compound	space group	case	functional	result
cubic V₂MoCr	Fm3̄m	under uniaxial strain of +0.75% in the [110] direction	LDA	volume per atom 12.7 Å³ per atom
monoclinic AgHg₂AlSe₃S	Cm	-	r2SCAN+rVV10	direction-averaged hole mass mh (harmonic mean) 0.812 mₑ